We ran RPBE on interstitial B at the Σ9 (221)[1-10] symmetric tilt grain boundary in fluorite CoSi2 (solute coverage of one atom per 1.27 nm²) (remark: not checked against measurements) and found that its interstitial segregation energy from bulk CoSi₂ at the lowest-energy segregation site (negative if exothermic) is -1.31 eV.
We ran harmonic transition-state theory on r²SCAN+rVV10//rev-vdW-DF2 on SiH₄* + F* → SiH₃* + HF* on Mo(111) (remark: the same calculation in rev-vdW-DF2 missed its lab check on barriers; the barrier may be far too high, as the path may not begin at the reactant's lowest pose; probably too high; only an estimate, as no saddle converged) and found that its log₁₀(k_1/s⁻¹), forward step, per site with θ = 1 for each adsorbed reactant, T = 200 °C is 8.3, its log₁₀(k_1/s⁻¹), forward step, per site with θ = 1 for each adsorbed reactant, T = 300 °C is 9.1, its log₁₀(k_1/s⁻¹), forward step, per site with θ = 1 for each adsorbed reactant, T = 400 °C is 9.6 and its log₁₀(k_−1/s⁻¹), reverse step, per site with θ = 1 for each reacting adsorbate, T = 300 °C is 6.0.
We ran PBEsol at r²SCAN's lattice on a magnesium dopant on a zinc site (MgZn) in monoclinic indium gallium zinc oxide [P2/m] (Ga and Zn ordered in rows, charge 0, Cs symmetry, atom: the defect's Mg, with 5 O as neighbours) and found that its ω_E (stiffest axis, all other atoms clamped) is 396 1/cm.
When the electron-induced cleavage of a free TaO(NH₂)₃ molecule into neutral TaO(NH₂)₂, the NH₂⁺ fragment ion and 2 outgoing electrons is calculated with PBE0-D3(BJ)//ωB97X-D3(BJ) (remark: not checked against measurements), the thermodynamic threshold (T = 0 K) is 15.45 eV.
We ran transition-state theory on optB88-vdW//r²SCAN+rVV10 on the reaction MeSO3H → CH3O3S* + H* (by C-H scission; MeSO3H = methanesulfonic acid) on clean Cu(111) (0.88 nm² supercell, gas pressure 10 Pa) (remark: r2SCAN+rVV10 missed its lab check on sticking probabilities; with estimated vibrations) and found that its log10 of the forward rate constant from the adsorbed state (s⁻¹) at 250 °C is -1.4.
When an isolated pair of neutral He and Zr atoms (lowest electronic state found, the interaction energy over the bare nuclei's repulsion) is calculated with scalar-relativistic r²SCAN (remark: not checked against measurements), the screening function at an interatomic distance of 0.3 Å is 0.189, the screening function at an interatomic distance of 0.35 Å is 0.159, the screening function at an interatomic distance of 0.4 Å is 0.133, the screening function at an interatomic distance of 0.45 Å is 0.111 and the screening function at an interatomic distance of 0.5 Å is 0.0923.
We ran r²SCAN on r²SCAN+rVV10 geometries on a surface W atom (bonded to H and 10 W, and to C of the adsorbate; level with the adsorbate-free surface's top heavy atom) beside the adsorbed product of the step AlMe3 → AlMe2* + Me* on bare W(110) (coverage 0.88 per nm²) (remark: the product may have lower forms) and found that its ground-state Bader charge of W is 0.13 e and its Bader charge of W with the core hole (hole charge included) is -0.45 e.
When the step along [010] on the Al-ended (100) surface of NiAl [Pm-3m] (unreconstructed, one layer high, from the vicinal (301) surface with terraces 8.6 Å wide, second lowest-energy edge termination in PBEsol at midway chemical potentials, whose least coordinated atom is Al with 6 neighbours, with 0.5 more Al atoms per period than the crystal and its terraces would have) is calculated with LDA on rescaled PBEsol geometries (remark: such dipoles came out smaller than the few measured ones), the electric dipole moment of one repeat length of step (positive for work function change ΔΦ < 0) is -0.114 D.
When gaseous IrCl2Br2 (name: dibromodichloroiridium) is calculated with r²SCAN-D4//ωB97X-D3(BJ) (remark: not checked against measurements), the VDE of the anion is 4.14 eV.
We ran r²SCAN+rVV10 on the reaction P-O + HF → P-F + H-O of one molecule with one P-O bond in BPSG (Si₂₈B₆P₄O₇₅ model, Si:B:P = 14:3:2) (at one 1.56 Å bond picked for a low transition state, with the attacked P bonded to 4 O, and the leaving O to 1 P and 1 Si at an angle of 147° to the bond, in the product) (remark: the glass is a bond-switching model) and found that its distance of the departing oxygen atom from the attacked phosphorus atom is 3.20 Å, its P–F_mol distance at the attacked P is 1.54 Å, its interatomic distance between the reacting molecule's F and the migrating H is 3.85 Å and its distance between the leaving-group oxygen and the transferring hydrogen is 0.98 Å.
When the etch step *NH + HCl(g) → Cl (on 1 Ga) + *NH-H (HCl splitting its H-Cl bond) on GaN(10-10), with one NH2 on each top Ga and one H on each top N (0.99 nm² cell) is calculated with transition-state theory on rev-vdW-DF2//r²SCAN+rVV10 (remark: not checked against measurements; a barrierless path may exist; a higher saddle may lie on the way; the saddle covers only a later part of the step), the log10 of the reaction rate per free site in s⁻¹ from the gas phase at 1 Torr and 25 °C is -18.9, the log10 of the reaction rate per free site in s⁻¹ from the gas phase at 1 Torr and 250 °C is -9.9 and the log10 of the reaction rate per free site in s⁻¹ from the gas phase at 1 Torr and 600 °C is -5.0.
We ran ωB97X-D3(BJ) on the transition state of the gas-phase oxidative addition Ru(PhEt) + NH3 → RuH(PhEt)(NH2) (singlet path; PhEt: ethylbenzene) and found that its length of the breaking N–H bond is 1.36 Å, its Mayer bond order of the breaking N–H bond is 0.46, its incipient Ru–N bond distance is 2.03 Å, its Mayer bond order of the developing ruthenium–nitrogen bond is 0.48, its incipient Ru–H bond distance is 1.66 Å and its Mayer bond order of the developing ruthenium–hydrogen bond is 0.55.